NpPt2Ge2 [I4/mmm]
functional: rVV10
remark: not the ground state; doubtful: it relaxed to a cell whose proportions differ from the given one's by over 8%
net spin moment: 0.83 Bohr magnetons per atom

cubic perovskite TlNiF3
functional: TM
remark: not the ground state
net spin moment: 0.40 Bohr magnetons per atom
experimental value: TlNiF3 (6H, P63/mmc): saturation moment per atom 0.084 μB (77 K)

Mn3Co2PtNi2 [Fmmm]
functional: DFT-PBEsol
remark: doubtful
net spin moment: 0.54 Bohr magnetons per atom

V2Si5C7 [R3m]
functional: DFT (r2SCAN)
net spin moment: 0.12 Bohr magnetons per atom

Cs3RbIr2Cl2Br10 [Pmm2], pressurized to 4 GPa
functional: HSE12
net spin moment: 0.11 Bohr magnetons per atom

Ti2Nb2CrN5 [R3m]
functional: HISS
net spin moment: 0.20 Bohr magnetons per atom

GdAlH6 [R-3m], with the lattice vectors of PrAlH6
functional: hybrid DFT (HSE06)
net spin moment: 0.88 Bohr magnetons per atom

CoRh6Ni [I4/mmm], on the lattice of CoRh6Pt
functional: HISS
remark: doubtful
net spin moment: 0.21 Bohr magnetons per atom

VFePd4 [Cmmm], on the lattice of NbFePd4
functional: DFT (r2SCAN)
remark: doubtful
net spin moment: 0.00 Bohr magnetons per atom

MnCo4Pd4 [I4/mmm], with the lattice vectors of MnCo4Ni4
functional: hybrid DFT (HSE06)
net spin moment: 1.43 Bohr magnetons per atom

Fe2PdPtTe8 [C2/m]
functional: DFT-PBEsol
net spin moment: 0.13 Bohr magnetons per atom

5H-BaCrO3
functional: DFT (r2SCAN)
remark: not the ground state
net spin moment: 0.40 Bohr magnetons per atom

Sc3Ag3CrSe8 [R-3m]
functional: DFT-PBEsol
net spin moment: 0.18 Bohr magnetons per atom

Pt2RhCo4Ni [P4/mmm]
functional: LDA (VWN)
net spin moment: 1.11 Bohr magnetons per atom

Ta2Cr2AlC3 [P63/mmc], biaxially strained by -1% in the (0001) plane
functional: MGGAC
net spin moment: 0.38 Bohr magnetons per atom

Co3Pd4Ni [Pmm2], uniaxial strain ∥ [010]: +1%
functional: DFT-PBEsol
net spin moment: 0.99 Bohr magnetons per atom